Task: estimate the r2SCAN+rVV10 with independent particles and HSE06's gap, where absorption reaches 1 per μm result for Cs2Re2S5 (space group R-3c, no. 167).
Answer: photon energy at α = 1 × 10⁴ cm⁻¹ 1.90 eV